Formula  Symmetry  Functional  E_form [eV/atom]
Pb2WO5  C2/m, #12  HSE06  -1.69
Cu2CdSnSeS3  Cm, #8  HSE06  -0.53
CuHg2InSe4  I-42m, #121  r²SCAN+rVV10  -0.39
magnesium metastannate (MgSnO3)  Pbca, #61  r²SCAN  -2.12
Ag2CdSnSeS3  Cm, #8  HSE06+D3  -0.41
Al5As3Se3  Pmm2, #25  r²SCAN+rVV10  -0.78
Cr3MnGa2  P4mm, #99  r²SCAN  -0.09
HgCd2Te2Se  I-4m2, #119  r²SCAN+rVV10  -0.45
LiScSi2  Cmcm  r²SCAN  -0.50
Ti5VC6  C2/m  r²SCAN  -0.91
CaAs2P  P-1, #2  HSE06  -0.64
Mg3MnTe4  I-42m  r²SCAN  -0.94
ordered AgIn0.5Ga0.5TeSe  C2, #5  r²SCAN+rVV10  -0.40
double perovskite Ba2YMoO6  -  r²SCAN  -3.08
BaCa2Si3O9  P-1  r²SCAN+rVV10  -3.33
MgBeS2  I-42d, #122  r²SCAN  -1.39